When the conversion of NH₂OH and GeH(OH)(SiH₃)₂ to GeH(OH)(ONH₂)(SiH₃) and SiH₄ in an aqueous medium (non-ionized species at 1 mol·L⁻¹ in pure water, solvent not modeled explicitly) is calculated with ωB97M-V/SMD//B3LYP-D4 (remark: checked against only a few measurements), the reaction Gibbs energy Δ_rG at 25 °C is -26.1 kJ/mol and the electronic reaction energy is -22.7 kJ/mol.
When the conversion of CH₃C(O)OOH and SiF₃(CH₂SiH₃) to CH₃COOH and SiF₃(OCH₂SiH₃) in an aqueous medium (non-ionized species at 1 mol·L⁻¹ in pure water, solvent not modeled explicitly) is calculated with ωB97M-V/SMD//B3LYP-D4 (remark: checked against only a few measurements), the reaction Gibbs energy Δ_rG at 25 °C is -293.7 kJ/mol and the electronic reaction energy is -299.9 kJ/mol.
We ran ωB97M-V/C-PCM//B3LYP-D4 on the aqueous reaction Si(CH3)3(OSi(OH)3) + H3PO4 → Si(OH)(CH3)3 + Si(OH)3(OP(O)(OH)2) (non-ionized species at 1 mol·L⁻¹ in pure water, solvent not modeled explicitly) (remark: checked against only a few measurements) and found that its reaction Gibbs energy Δ_rG at 25 °C is 11.4 kJ/mol.
When the conversion of HBr and Al(OH)₂(NH₂)(H₂O) to NH₃ and AlBr(OH)₂(H₂O) in an aqueous medium (non-ionized species at 1 mol·L⁻¹ in pure water, solvent not modeled explicitly) is calculated with ωB97M-V/C-PCM//B3LYP-D4 (remark: checked against only a few measurements), the reaction Gibbs energy Δ_rG at 25 °C is -8.4 kJ/mol.
When the aqueous process that converts H₂O₂ + Sc(OH)₂(NHScF₂(H₂O))(H₂O) to ScF₂(OOH)(H₂O) + Sc(OH)₂(NH₂)(H₂O) (non-ionized species at 1 mol·L⁻¹ in pure water, solvent not modeled explicitly) is calculated with LC-ωPBE-D3(BJ)/SMD//B3LYP-D4 (remark: checked against only a few measurements), the reaction Gibbs energy Δ_rG at 25 °C is -57.2 kJ/mol.
We ran ωB97M-V/SMD//B3LYP-D4 on the aqueous process that converts H₂O₂ + Sc(OH)₂(OScF(OH)(H₂O))(H₂O) to ScF(OH)(OOH)(H₂O) + Sc(OH)₃(H₂O) (non-ionized species at 1 mol·L⁻¹ in pure water, solvent not modeled explicitly) (remark: checked against only a few measurements) and found that its reaction Gibbs energy Δ_rG at 25 °C is 21.3 kJ/mol and its electronic reaction energy is 31.3 kJ/mol.
When the conversion of H₂O₂ and SiF(OH)₂(NHSiH₃) to SiH₃(NH₂) and SiF(OH)₂(OOH) in an aqueous medium (non-ionized species at 1 mol·L⁻¹ in pure water, solvent not modeled explicitly) is calculated with ωB97M-V/C-PCM//B3LYP-D4 (remark: checked against only a few measurements), the reaction Gibbs energy Δ_rG at 25 °C is -10.4 kJ/mol.
We ran LC-ωPBE-D3(BJ)/SMD//B3LYP-D4 on the conversion of HCl and Ti(OH)₃(NHTiF₃) to TiF₃Cl and Ti(OH)₃(NH₂) in an aqueous medium (non-ionized species at 1 mol·L⁻¹ in pure water, solvent not modeled explicitly) (remark: checked against only a few measurements) and found that its reaction Gibbs energy Δ_rG at 25 °C is -87.3 kJ/mol.
We ran ωB97M-V/SMD//B3LYP-D4 on the aqueous reaction CH3C(O)OOH + H16GeO2Si9 (SMILES [OH][Ge]1([OH])[SiH]2[SiH2][SiH]3[SiH2][SiH]([SiH2]2)[SiH2][SiH]1[SiH2]3) → CH3COOH + H16GeO3Si9 (SMILES [OH][Ge]1([OH])[O][SiH]2[SiH2][SiH]3[SiH2][SiH]([SiH2]2)[SiH2][SiH]1[SiH2]3) (undissociated molecules at 1 mol/L in pure water, no explicit solvent) (remark: checked against only a few measurements) and found that its reaction Gibbs energy Δ_rG at 25 °C is -434.7 kJ/mol and its electronic reaction energy is -439.5 kJ/mol.
We ran PBE0-D3(BJ)/SMD//B3LYP-D4 on the conversion of H₂O₂ and Cd(OH)(SeH)(H₂O)₂ to H₂O and Cd(OH)(OSeH)(H₂O)₂ in an aqueous medium (non-ionized species at 1 mol·L⁻¹ in pure water, solvent not modeled explicitly) (remark: checked against only a few measurements) and found that its reaction Gibbs energy Δ_rG at 25 °C is -117.0 kJ/mol.
We ran PBE0-D3(BJ)/SMD//B3LYP-D4 on the aqueous reaction H3PO4 + Al(OH)2(AsH2)(H2O) → P(O)(OH)2(OAl(OH)2(H2O)) + AsH3 (undissociated molecules at 1 mol/L in pure water, no explicit solvent) (remark: checked against only a few measurements) and found that its reaction Gibbs energy Δ_rG at 25 °C is -113.9 kJ/mol.
When the solution reaction HF + Zr(OH)₃(OZrF₂(OH)) → ZrF₃(OH) + Zr(OH)₄ (solvent: water) (non-ionized species at 1 mol·L⁻¹ in pure water, solvent not modeled explicitly) is calculated with DLPNO-CCSD(T)/CBS//B3LYP-D4 plus ωB97M-V/SMD solvation (remark: checked against only a few measurements; the continuum hydrates HF too weakly), the reaction Gibbs energy Δ_rG at 25 °C is -33.0 kJ/mol.
When the conversion of H₂O and Si(OH)₃(CH₂F) to CH₃F and Si(OH)₄ in an aqueous medium (non-ionized species at 1 mol·L⁻¹ in pure water, solvent not modeled explicitly) is calculated with DLPNO-CCSD(T)/CBS//B3LYP-D4 plus ωB97M-V/SMD solvation (remark: checked against only a few measurements), the reaction Gibbs energy Δ_rG at 25 °C is -123.9 kJ/mol.
We ran ωB97M-V/SMD//B3LYP-D4 on the aqueous reaction SiF2(NH2)(NHSiH3) + H2O2 → SiH3(NH2) + SiF2(NH2)(OOH) (undissociated molecules at 1 mol/L in pure water, no explicit solvent) (remark: checked against only a few measurements) and found that its reaction Gibbs energy Δ_rG at 25 °C is -2.5 kJ/mol and its electronic reaction energy is 1.9 kJ/mol.
We ran ωB97M-V/C-PCM//B3LYP-D4 on the aqueous reaction C2H10O3Si3 (SMILES C[Si]1(C)O[SiH2]O[SiH2]O1) + H3PO4 → Si(CH3)2(OP(O)(OH)2)(OSiH2OSiH2OH) (non-ionized species at 1 mol·L⁻¹ in pure water, solvent not modeled explicitly) (remark: checked against only a few measurements) and found that its reaction Gibbs energy Δ_rG at 25 °C is 4.9 kJ/mol.
We ran r2SCAN-D4/SMD//B3LYP-D4 on the aqueous reaction HF + H4F2N2Si2 (SMILES F[Si]1(F)N[SiH2]N1) → SiF3(NHSiH2NH2) (non-ionized species at 1 mol·L⁻¹ in pure water, solvent not modeled explicitly) (remark: checked against only a few measurements; the continuum hydrates HF too weakly) and found that its reaction Gibbs energy Δ_rG at 25 °C is -130.4 kJ/mol.
When the conversion of H₂O and Si(OH)₂(OSiH₃)(CH₂CH₂CF₃) to SiH₃(OH) and Si(OH)₃(CH₂CH₂CF₃) in an aqueous medium (non-ionized species at 1 mol·L⁻¹ in pure water, solvent not modeled explicitly) is calculated with ωB97M-V/C-PCM//B3LYP-D4 (remark: checked against only a few measurements), the reaction Gibbs energy Δ_rG at 25 °C is 8.1 kJ/mol.
When the conversion of HF and SiH₃(OH) to SiH₂F(OH) and H₂ in an aqueous medium (non-ionized species at 1 mol·L⁻¹ in pure water, solvent not modeled explicitly) is calculated with r2SCAN-D4/SMD//B3LYP-D4 (remark: checked against only a few measurements; the continuum hydrates HF too weakly), the reaction Gibbs energy Δ_rG at 25 °C is -124.3 kJ/mol.
When the conversion of SiHF₃ and HOCl to HCl and SiF₃(OH) in an aqueous medium (non-ionized species at 1 mol·L⁻¹ in pure water, solvent not modeled explicitly) is calculated with ωB97M-V/C-PCM//B3LYP-D4 (remark: checked against only a few measurements), the reaction Gibbs energy Δ_rG at 25 °C is -358.4 kJ/mol.
We ran DLPNO-CCSD(T)/CBS//B3LYP-D4 plus ωB97M-V/SMD solvation on the aqueous reaction HOCl + SiH2(GeH3)2 → HCl + SiH(OH)(GeH3)2 (undissociated molecules at 1 mol/L in pure water, no explicit solvent) (remark: checked against only a few measurements) and found that its reaction Gibbs energy Δ_rG at 25 °C is -322.5 kJ/mol.
When the aqueous reaction S(O)2(OH)(OOH) + H14Si9 (SMILES [SiH2]1[SiH]2[SiH2][SiH]3[SiH2][SiH]1[SiH2][SiH]3[SiH2]2) → H2SO4 + H14OSi9 (SMILES O[Si]12[SiH2][SiH]3[SiH2][SiH]([SiH2][SiH]1[SiH2]3)[SiH2]2) (non-ionized species at 1 mol·L⁻¹ in pure water, solvent not modeled explicitly) is calculated with ωB97M-V/SMD//B3LYP-D4 (remark: checked against only a few measurements), the reaction Gibbs energy Δ_rG at 25 °C is -416.7 kJ/mol and the electronic reaction energy is -422.8 kJ/mol.
We ran ωB97M-V/C-PCM//B3LYP-D4 on the aqueous reaction SiF(OH)2(CH3) + S(O)2(OH)(OOH) → SiF(OH)2(OCH3) + H2SO4 (undissociated molecules at 1 mol/L in pure water, no explicit solvent) (remark: checked against only a few measurements) and found that its reaction Gibbs energy Δ_rG at 25 °C is -344.0 kJ/mol.
When the conversion of H₂O₂ and Si(OH)₃(OSiH₃) to H₂O and Si(OH)₂(OOH)(OSiH₃) in an aqueous medium (non-ionized species at 1 mol·L⁻¹ in pure water, solvent not modeled explicitly) is calculated with DLPNO-CCSD(T)/CBS//B3LYP-D4 plus ωB97M-V/SMD solvation (remark: checked against only a few measurements), the reaction Gibbs energy Δ_rG at 25 °C is 23.8 kJ/mol.
We ran r2SCAN-D4/SMD//B3LYP-D4 on the conversion of HOCl and Ge(OH)₃(SiH₃) to HCl and Ge(OH)₃(OSiH₃) in an aqueous medium (non-ionized species at 1 mol·L⁻¹ in pure water, solvent not modeled explicitly) (remark: checked against only a few measurements) and found that its reaction Gibbs energy Δ_rG at 25 °C is -355.2 kJ/mol.
We ran ωB97M-V/C-PCM//B3LYP-D4 on the conversion of Si(OH)₂(OSiH₃)(CH₂NH₂) and H₂O to Si(OH)₃(CH₂NH₂) and SiH₃(OH) in an aqueous medium (non-ionized species at 1 mol·L⁻¹ in pure water, solvent not modeled explicitly) (remark: checked against only a few measurements) and found that its reaction Gibbs energy Δ_rG at 25 °C is 7.7 kJ/mol.
When the conversion of Cl₂ and Si(OH)₂(SiH₃)₂ to SiCl(OH)₂(SiH₃) and SiH₃Cl in an aqueous medium (non-ionized species at 1 mol·L⁻¹ in pure water, solvent not modeled explicitly) is calculated with DLPNO-CCSD(T)/CBS//B3LYP-D4 plus ωB97M-V/SMD solvation (remark: checked against only a few measurements), the reaction Gibbs energy Δ_rG at 25 °C is -393.2 kJ/mol.
When the conversion of CH₃C(O)OOH and Si(OH)₃(SiH₂F) to CH₃COOH and Si(OH)₃(OSiH₂F) in an aqueous medium (non-ionized species at 1 mol·L⁻¹ in pure water, solvent not modeled explicitly) is calculated with ωB97M-V/C-PCM//B3LYP-D4 (remark: checked against only a few measurements), the reaction Gibbs energy Δ_rG at 25 °C is -585.5 kJ/mol.
We ran PBE0-D3(BJ)/SMD//B3LYP-D4 on the aqueous reaction HOCl + H16Si10 (SMILES [SiH2]1[SiH]2[SiH2][SiH]3[SiH2][SiH]1[SiH2][SiH]([SiH2]2)[SiH2]3) → HCl + H16OSi10 (SMILES O[SiH]1[SiH]2[SiH2][SiH]3[SiH2][SiH]([SiH2]2)[SiH2][SiH]1[SiH2]3) (undissociated molecules at 1 mol/L in pure water, no explicit solvent) (remark: checked against only a few measurements) and found that its reaction Gibbs energy Δ_rG at 25 °C is -311.5 kJ/mol.
When the aqueous reaction NH2OH + SiH(SiH3)2(OSiH3) → SiH(ONH2)(SiH3)(OSiH3) + SiH4 (undissociated molecules at 1 mol/L in pure water, no explicit solvent) is calculated with ωB97M-V/C-PCM//B3LYP-D4 (remark: checked against only a few measurements), the reaction Gibbs energy Δ_rG at 25 °C is -102.5 kJ/mol.